DFT results

Formula & Symmetry & System & Functional & Remark & Result \\
\hline
Nb5Al & Cmmm & - & r2SCAN+SOC & - & electronic DOS in a window of about ±0.2 eV centered on the Fermi energy 0.859 states/eV per atom \\
Nb3Au & Pm-3n & neutral Nb vacancy, 32-atom cell, Au-rich & r2SCAN & - & formation energy E$_f$ 1.75 eV \\
Cu$_2$F$_2$H$_3$KO$_8$P$_2$ & C2/m & - & MS-B86bl & - & calculated largest gap near E$_F$ 2.582 eV; calculated highest occupied to lowest unoccupied eigenvalue gap 1.113 eV \\
Ir8Cu & I4/mmm & (110) surface, 22.9 Å film & HSEsol & - & calculated band gap 0.00 eV \\
CSi$_7$ & Cm & - & r2SCAN & - & unit cell dimension a 13.64 Å; unit-cell edge length b 3.630 Å; unit cell dimension c 12.61 Å; cell angle beta (conventional cell) 117.3 degrees \\
Pt$_3$S$_7$SeSn & P1 & substitutional chlorine impurity at the sulfur site (Cl$_{S}$) (site 2 of 7), on 1 of 28 sublattice sites & r2SCAN+D3(BJ) & - & calculated largest gap near E$_F$ 0.807 eV; calculated highest occupied to lowest unoccupied eigenvalue gap 0.000 eV \\
AgCd$_2$GaSe$_4$ & Cm & neutral silver vacancy (V$_{Ag}$), 32-atom supercell & r2SCAN & - & mean outward relaxation of the nearest neighbours around the defect -0.172 Å; maximum host-atom displacement 0.273 Å \\
Co$_2$GaGe & Fm-3m & - & SevenNet-0 (machine-learned potential) & - & K$_0$ 195 GPa \\
Al$_9$As$_2$Ga$_6$P$_{10}$Sb$_3$ & C2 & closely spaced dopants & PBEsol & doubtful: the reference from which the result counts may be unsound & energy change ΔE on forming the pair from isolated defects 0.050 eV \\
Ga$_2$Hf$_6$Ru & P-62m & neutral hafnium vacancy (V$_{Hf}$) (14-fold site), 27-atom supercell & HSE12s & - & electronic DOS in a window of about ±0.4 eV centered on the Fermi energy 0.746 states/eV per atom \\
Ba2CaTeO6 & Fm-3m & - & HISS+SOC & - & calculated band gap 6.37 eV \\
Hf$_2$NbSn$_4$Ta$_3$Zr$_2$ & C2 & - & PET-OMat-S (machine-learned potential) & - & mean atomic volume 21.2 A^3/atom \\
CrN$_5$Ti$_2$Zr$_2$ & I4/mmm & - & r2SCAN+rVV10 & doubtful: it includes the strain energy of another functional's geometry & formation energy from the elements -1.73 eV per atom \\
P$_3$SZr$_4$ & R-3m & neutral sulfur vacancy (V$_{S}$), vs. pure elements, 32 atoms/cell & PBEsol & - & formation energy E$_f$ 2.83 eV \\
C$_3$Hf$_4$N & - & (110) thin film, ~11 Å slab cut parallel to {100} of the cubic parent structure, with Si occupying the outermost C sites & PBEsol & - & work function φ 4.45 eV \\
Mn$_2$Ni$_9$Pt(0001) & P-3m1 & t$_{film}$ = 12.3 Å & r2SCAN & doubtful: it includes the strain energy of another functional's geometry & E$_{surf}$ 2.09 J m-2 \\